Simulation summary

Crystal  Space group  Method  Density of states at the Fermi level [per eV per atom]
CsPaPt2Sb2  P-3m1  r²SCAN+rVV10  0.55
Sr2Sc3Bi4  P2_1/c  r²SCAN+rVV10  0.45
Ca2Ag2BiSb  Pm  r²SCAN+rVV10  0.003
Sc6IrCu2  Immm  r2SCAN  0.78
La4PtZn3  P4/mmm  r2SCAN  0.87
Cu4ZnIn  F-43m  r2SCAN  0.40
Sn6AsTe3S2  C2/m  r²SCAN+rVV10  0.30
TaNb2Sn  Ama2  r2SCAN  1.23
KRhNpSe3  P21/m  r²SCAN+rVV10  0.34
La3NiPd  P2_1/m  r2SCAN  0.84
MnAu3  I4/mmm  r2SCAN  0.35
Ca5CuAg2  Pbam  r2SCAN  0.59
SrMg5Zn2  Immm  r2SCAN  0.44
PtTe5  C2/m  r²SCAN+rVV10  0.31
AgNbS3  Cmcm  r2SCAN  0.024
La2PdCuZn4  Amm2  r2SCAN  0.40
ScMgZn  P-62m  r2SCAN  0.52
TiW  I4/mmm  r2SCAN  1.32
ScRhCuGa  F-43m  r2SCAN  0.53
Ti2CoNiPt2Zn2  P-4m2  r2SCAN  0.49
ScNi4Zn  F-43m  r2SCAN  0.59
VCrRh2  P4/mmm  r2SCAN  0.67
Sr3Ta2MoO9  P-3m1  r²SCAN+U  0.12
YNbCo4B4  P4/mmm  r2SCAN  0.59
Zr3CoZn  C2/m  r2SCAN  1.05
BaSrGa2Ge2  P63/mmc  r2SCAN  0.47
NbVMoRu  P4mm  r2SCAN  0.40
Ca2GeN  Cmcm  r2SCAN  0.22
TiV5W4  P4/mmm  r2SCAN  0.98
MnFe6Ge6  Immm  r2SCAN  0.40
Y5Ga6  Cmmm  r2SCAN  0.49
W2Ru5ZnB2  P4/mbm  r2SCAN  0.33